First-principles data

| Compound | Symmetry | Case | Functional | 100 × F_cubic/F_harmonic at classical thermal displacements | Percentage share of four-phonon interactions in the scattering of heat-conducting phonons | Percentage of lattice thermal conductivity from wave-like tunnelling |
|---|---|---|---|---|---|---|
| Ca₃V₂O₃S₄ | No. 173 | 300 K | r²SCAN | 17 | 9 | 26 |
| NaScS2 | R-3m | at 300 K | r²SCAN | 19 | 15 | 2 |
| CoRh2O4 | Fd-3m | at 300 K | r2SCAN+U | 15 | 6 | 1 |
| Zn₂FeSbO₆ | No. 146 | 300 K | r2SCAN+U | 15 | 13 | 7 |
| zinc thiogallate | No. 111 | 300 K | r²SCAN | 17 | 7 | 0.00 |
| CoMnSc₂O₆ | No. 14 | 600 K | r2SCAN+U | 20 | 20 | 41 |
| manganese disulfide | No. 164 | 300 K | r2SCAN+rVV10 | 16 | 10 | 0.00 |
| SrLa2Ta2N6 | I4/mmm | at 600 K | r²SCAN | 19 | 22 | 20 |
| Ca₂Si₉B₃₆C | No. 8 | 300 K | r²SCAN | 14 | 1 | 1 |
| MgZnNI | No. 62 | 300 K | r²SCAN | 17 | 13 | 9 |
| theta-copper dialuminide | - | 600 K | r²SCAN | 30 | 13 | 10 |
| Ho-211 (BaHo₂CuO₅) | - | 300 K | r²SCAN | 15 | 5 | 10 |
| NiRhTeO₆ | No. 102 | 300 K | r2SCAN+U | 14 | 3 | 1 |
| SbSiSe3 | R-3 | at 300 K | r2SCAN+rVV10 | 17 | 11 | 12 |
| BaMnSi₂S₆ | No. 15 | 300 K | r²SCAN | 18 | 12 | 16 |
| Ti₃Ni₄Sb₄ | No. 121 | 600 K | r²SCAN | 20 | 4 | 3 |
| InGa₂F₉ | No. 150 | 600 K | r²SCAN | 27 | 21 | 30 |
| Na₃LiZnTeO₆ | No. 5 | 300 K | r²SCAN | 16 | 12 | 10 |
| barium nickel fluoride | No. 36 | 300 K | r2SCAN+U | 22 | 17 | 24 |
| Ba₂NiIrO₆ | No. 225 | 300 K | r2SCAN+U | 16 | 7 | 3 |
| CaBe₂P₂ | No. 164 | 600 K | r²SCAN | 27 | 12 | 2 |
| monoclinic LiYO₂ | - | 300 K | r²SCAN | 16 | 4 | 7 |
| LaRhTeO6 | P-31c | at 300 K | r²SCAN | 13 | 4 | 4 |
| thallium hexachloroplatinate | No. 225 | 300 K | r2SCAN+rVV10 | 17 | 34 | 19 |